| Crystal | Symmetry | Theory | Remark | Theoretical VBM–CBM gap [eV] |
|---|---|---|---|---|
| tetragonal LiCd2GaTe4 | I-4 | DFT (r2SCAN) | - | 1.49 |
| rhombohedral OsCuO3 | R-3 | DFT (r2SCAN) | doubtful: a missing or small moment may come from starting with too little spin, or none | 0.00 |